First-principles data

We ran r2SCAN on r2SCAN+rVV10 geometries on a surface Rh atom (bonded to 9 Rh, and to N and Al of the adsorbate; 0.2 Å above the adsorbate-free surface's top heavy atom; one of 3 alike) beside intact adsorbed Al(NMe2)3 on bare Rh(111) (coverage 1.01 per nm²) and found that its Bader charge of Rh (ground state) is -0.11 e and its Bader charge of Rh (with the core hole, counting its charge) is -0.18 e.